1. the aqueous equilibrium [Pb(H2O)6]²⁺ + C2H2N3⁻ ⇌ [Pb(C2H2N3)(H2O)4]⁺ + 2 H2O, ligand, in any protonation state: 1,2,4-triazole: ωB97M-V/SMD//B3LYP-D4 with 12 explicit outer waters (remark: this method missed its lab check; the method's mean absolute error on like measurements is 1.8 log units) log10 of the association constant at 25 °C 3.6, Δ_rG° at 25 °C -20.4 kJ mol⁻¹